Computed values

## monoclinic Nb3PdPt6Au2 in No. 8
r2SCAN results
mass density: 16.84 g/cc
energy above the convex hull of competing phases: 45 meV atom⁻¹
energy of cohesion: 5.93 eV per atom
density of states at the Fermi energy: 0.52 per eV per atom

## rhombohedral KCr4S8 in No. 166
r2SCAN results
mass density: 2.76 g/cc
energy above the convex hull of competing phases: 90 meV atom⁻¹
energy of cohesion: 3.89 eV per atom
density of states at the Fermi energy: 0.47 per eV per atom

## tetragonal LaIr2Si2 in No. 139
r2SCAN results
mass density: 10.91 g/cc
energy above the convex hull of competing phases: -87 meV atom⁻¹
energy of cohesion: 6.62 eV per atom
density of states at the Fermi energy: 0.31 per eV per atom

## Ta9W6TlIn2 in Pmmn
r2SCAN results
mass density: 15.54 g/cc
energy above the convex hull of competing phases: 29 meV atom⁻¹
energy of cohesion: 7.07 eV per atom
density of states at the Fermi energy: 0.77 per eV per atom

## cubic DyPdSb in No. 216
r2SCAN results
mass density: 9.20 g/cc
energy above the convex hull of competing phases: -154 meV atom⁻¹

## tetragonal Sr5Sc2Nb3Te5 in No. 139
PBEsol results
mass density: 5.29 g/cc
energy above the convex hull of competing phases: 65 meV atom⁻¹
density of states at the Fermi energy: 0.56 per eV per atom

## tetragonal CsN3
r2SCAN+rVV10 results
mass density: 3.46 g/cc
energy above the convex hull of competing phases: -17 meV atom⁻¹
energy of cohesion: 4.04 eV per atom
measured: density 3.5 g/cm³ (approximate)

## tetragonal Mg2TiO4 in No. 91
r2SCAN results
mass density: 3.57 g/cc
energy above the convex hull of competing phases: 6 meV atom⁻¹
energy of cohesion: 5.94 eV per atom
measured: density 3.52 g/cm³ (tetragonal)

## orthorhombic Y2Ni4Al3 in No. 64
r2SCAN results
mass density: 5.81 g/cc
energy above the convex hull of competing phases: 51 meV atom⁻¹
energy of cohesion: 4.74 eV per atom
density of states at the Fermi energy: 0.56 per eV per atom

## Ga2Te3 in P61
r2SCAN+rVV10 results
mass density: 5.54 g/cc
energy above the convex hull of competing phases: 9 meV atom⁻¹
energy of cohesion: 3.09 eV per atom
measured: Ga2Te3 (F-43m): cohesive energy 3.04 eV per atom (heats of formation); Ga2Te3 (cubic, F-43m): density 5.57 g/cm³ (298 K)

## CaFe2O4 in Pnma
r2SCAN+U results
mass density: 4.80 g/cc
energy above the convex hull of competing phases: -8 meV atom⁻¹
measured: density 4.81 g/cm³

## tetragonal LiInSe2 in No. 141
r2SCAN results
mass density: 5.27 g/cc
energy above the convex hull of competing phases: 103 meV atom⁻¹
energy of cohesion: 3.21 eV per atom
measured: LiInSe2 (orthorhombic, Pna21): density 4.47 g/cm³

## orthorhombic SnO2 in No. 62
r2SCAN results
mass density: 6.34 g/cc
energy of cohesion: 4.75 eV per atom
measured: SnO2 (cassiterite, P42/mnm): density 6.9 g/cm³ (average for mineral); SnO2 (tetragonal, P42/mnm): cohesive energy 4.7372 eV per atom (0 K)

## tetragonal NdAlO3 in No. 140
r2SCAN results
mass density: 6.88 g/cc
energy above the convex hull of competing phases: -71 meV atom⁻¹
measured: NdAlO3 (R-3c): density 7030 kg/m³

## CsHf16Si16Sb9Te7 in Cm
r2SCAN+rVV10 results
mass density: 7.79 g/cc
energy above the convex hull of competing phases: 36 meV atom⁻¹
energy of cohesion: 5.31 eV per atom
density of states at the Fermi energy: 0.24 per eV per atom

## cubic Laves phase ZrFe2
r2SCAN results
mass density: 7.53 g/cc
energy above the convex hull of competing phases: -80 meV atom⁻¹
energy of cohesion: 5.21 eV per atom
density of states at the Fermi energy: 0.60 per eV per atom
measured: density 7614 kg/m³ (C15 Laves, polycrystal, X-ray density)

## cubic Mg3Pd20Si6 in No. 225
r2SCAN results
mass density: 8.98 g/cc
energy above the convex hull of competing phases: 6 meV atom⁻¹
energy of cohesion: 4.63 eV per atom
density of states at the Fermi energy: 0.36 per eV per atom

## tetragonal Ni5Zn3B2 in No. 127
r2SCAN results
mass density: 8.22 g/cc
energy above the convex hull of competing phases: 49 meV atom⁻¹
energy of cohesion: 4.24 eV per atom
density of states at the Fermi energy: 0.48 per eV per atom

## cubic Ca2As2O7 in No. 227
r2SCAN results
mass density: 4.79 g/cc
energy above the convex hull of competing phases: 202 meV atom⁻¹
energy of cohesion: 4.78 eV per atom
density of states at the Fermi energy: 0.13 per eV per atom

## ScTi2Tc2 in R-3m
r2SCAN results
mass density: 6.86 g/cc
energy above the convex hull of competing phases: 87 meV atom⁻¹
energy of cohesion: 5.52 eV per atom
density of states at the Fermi energy: 0.58 per eV per atom

## monoclinic Li2SrLaMgScN4 in No. 4
r2SCAN results
mass density: 4.21 g/cc
energy above the convex hull of competing phases: 32 meV atom⁻¹
energy of cohesion: 4.50 eV per atom

## Sr3O2(OH)2 in R-3m
r2SCAN+rVV10 results
mass density: 4.24 g/cc
energy above the convex hull of competing phases: 25 meV atom⁻¹
energy of cohesion: 4.88 eV per atom

## Li7Ho8CuO16 in Pm
r2SCAN results
mass density: 7.15 g/cc

## hexagonal Sc5Ni3 in No. 193
r2SCAN results
mass density: 4.65 g/cc
energy of cohesion: 4.57 eV per atom
density of states at the Fermi energy: 0.943 per eV per atom

## cubic VCoRuGa in No. 216
r2SCAN results
mass density: 9.17 g/cc
energy above the convex hull of competing phases: 57 meV atom⁻¹
energy of cohesion: 5.01 eV per atom
density of states at the Fermi energy: 0.50 per eV per atom

## CdZnSeS in R3m
r2SCAN results
mass density: 5.01 g/cc
energy above the convex hull of competing phases: 86 meV atom⁻¹
energy of cohesion: 2.79 eV per atom

## monoclinic Zr5O2 in No. 15
r2SCAN results
mass density: 6.77 g/cc
energy above the convex hull of competing phases: 6 meV atom⁻¹
energy of cohesion: 6.59 eV per atom
density of states at the Fermi energy: 0.34 per eV per atom

## MgSn(BO3)2 in R-3
r2SCAN results
mass density: 4.52 g/cc
energy above the convex hull of competing phases: -22 meV atom⁻¹
energy of cohesion: 5.96 eV per atom

## Re3RuO in P-3m1
r2SCAN results
mass density: 16.55 g/cc
energy above the convex hull of competing phases: 27 meV atom⁻¹
energy of cohesion: 6.87 eV per atom
density of states at the Fermi energy: 0.47 per eV per atom

## triclinic FeTi3O7 in No. 2
r2SCAN results
mass density: 4.49 g/cc
energy above the convex hull of competing phases: 27 meV atom⁻¹
energy of cohesion: 6.46 eV per atom

## Ba5Ta24O63(BO3) in P1
r2SCAN results
mass density: 7.85 g/cc
energy of cohesion: 7.23 eV per atom
density of states at the Fermi energy: 0.114 per eV per atom

## cubic TiMo2Al in No. 216
r2SCAN results
mass density: 7.14 g/cc
energy of cohesion: 5.10 eV per atom
density of states at the Fermi energy: 0.962 per eV per atom